DFT results

Q: What does PBEsol give for the band of the symmetric C-H stretch of CH3 bonded to C (one mode per cell) at the reacting site after the step O-H* + ZnEt2 → O-ZnEt* + C2H6 on (-111) facet of monoclinic HfO2 hydroxylated to 2.3 terminal and 2.3 bridging OH sites per nm² (1.3 nm² surface cell) (remark: not checked against measurements; the product may have lower forms)?
A: The IR band intensity per simulation cell (electric field along the surface normal) is 0.9 km/mol.

Task: estimate the PBEsol result for the band of the O-H stretch of OH bonded to Si (one mode per cell) at the reacting site before the step O-H* + SiMe3(OEt) → O-SiMe3* + EtOH on amorphous SiO2 with 4.1 OH per nm² (1.5 nm² cell) (remark: not checked against measurements; one small patch, and a learned potential made the glass).
Answer: IR band intensity per simulation cell (electric field along the surface normal) 4.7 km/mol

Q: What does PBEsol give for the band of the Si-H stretch of SiH bonded to three Si (one mode per cell) at the reacting site after the step Si2H6(g) → Si2H5* + H* (at the two atoms of one dimer (bare Si and bare Si)) on clean Si(001)-2×1 (2.4 nm² cell) (remark: not checked against measurements; the product may have lower forms)?
A: The IR band intensity per simulation cell (electric field along the surface normal) is 7.4 km/mol.

Q: What does rev-vdW-DF2 give for the band of the antisymmetric N-H stretch of hydrogen-bonded NH2 bonded to Si (the higher in wavenumber of 2 such; one mode per cell) at the reacting site after the step N-MoF5* + N2H4 → N-MoF4(NHNH2)* + HF (earlier: MoF6 binds at N-H and loses F as HF; one surface proton had also moved) on β-Si3N4(0001) with 6.0 NH2/nm² and 6.0 NH/nm² (1.5 nm² surface cell) (remark: not checked against measurements; the product may have lower forms)?
A: The IR band intensity per simulation cell (electric field along the surface normal) is 4.0 km/mol.

Q: What does PBEsol give for the band of the Hf-N stretch of N bonded to two C and Hf (mixed with the rock of CH3 bonded to N; the lower in wavenumber of 2 such; one mode per cell) at the reacting site after the step Ge-H* + Hf(NEtMe)4 → Ge-Hf(NEtMe)3* + HNEtMe on hydrogen-terminated germanium (100)-(2×1) with one hydrogen atom at each end of every dimer (1.3 nm² surface cell) (remark: not checked against measurements; the product may have lower forms; rough, from few k-points)?
A: The IR intensity per cell summed over both in-plane directions is 22 km/mol.

Task: estimate the rev-vdW-DF2 result for the band of the bend of PH bonded to two In and P (the higher in wavenumber of 2 such; 4 modes per cell) on InP(100)-(2×2), ending in P dimers with one H each (1.4 nm² surface cell) (remark: not checked against measurements).
Answer: IR band intensity per simulation cell (electric field along the surface normal) 1.0 km/mol

Task: estimate the r2SCAN+rVV10 result for the band of the bend of SiH bonded to Ge and two Si (2 modes per cell) at the reacting site after the step AsH3(g) → AsH2* + H* (at the two atoms of one dimer (bare Si and bare Si)) on clean Si0.5Ge0.5(001)-2×1 (2.5 nm² surface cell) (remark: not checked against measurements; this method's intensities are noisy on Si and Ge, and weak ones by twofold or more; the product may have lower forms).
Answer: IR band intensity per simulation cell (electric field along the surface normal) 0.3 km/mol

Task: estimate the PBEsol result for the band of the torsion of CH3 bonded to Si (2 modes per cell) at the reacting site after the step Si-H* + SiMe3(NMe2) → Si-SiMe3* + HNMe2 on 4H-SiC(0001), with one H on each top Si atom (1.0 nm² cell) (remark: not checked against measurements; the product may have lower forms; less sure, as it couples to atoms that were held; rough, from few k-points).
Answer: IR intensity per cell summed over both in-plane directions 0.9 km/mol

Q: What does PBEsol give for the band of the bend of CH bonded to two C (mixed with the C-C stretch of CH bonded to two C; the highest in wavenumber of 7 such; one mode per cell) at the reacting site after the step O-H* + Hf(MeCp)2Me(OMe) → O-Hf(MeCp)2(OMe)* + CH4 on hydroxylated α-Al2O3(0001) (15.3 bridging OH/nm²) (1.4 nm² surface cell) (remark: not checked against measurements; the product may have lower forms)?
A: The IR band intensity per simulation cell (electric field along the surface normal) is 5.2 km/mol.

Task: estimate the rev-vdW-DF2 result for the band of the skeletal bend at CH bonded to two C (mixed with the skeletal bend at CH bonded to two C and Cu; skeletal bend at C bonded to two C and N; the 5th highest in wavenumber of 5 such; one mode per cell) at the reacting site after the step aniline → NHPh* + H* (aniline dissociates at a bond to H) on bare Cu(111) (0.9 nm² cell) (remark: not checked against measurements; the product may have lower forms).
Answer: IR band intensity per simulation cell (electric field along the surface normal) 0.1 km/mol